Simulation summary

Q: What does r²SCAN+rVV10 give for GaAs(110) + 8.9 H/nm² (adsorbed on the bare surface) (1.35 nm² supercell) (remark: from a provisional projection)?
A: The mean ICOHP in the starting surface of the arsenic–gallium back bonds that remain intact, surface As subsequently bonded to 1 added H is -5.25 eV and the average As-Ga back-bond ICOHP after surface modification (unbroken bonds, surface As with 1 added H) is -4.97 eV.